{"formula": "CrRhO3", "sg": "R-3", "xc": "r2SCANh", "cell volume per atom [Å3/atom]": 10.1}
{"formula": "AuGaTe4Zn2", "sg": "I-42m", "xc": "HSEsol", "E_f [eV atom⁻¹]": -0.43}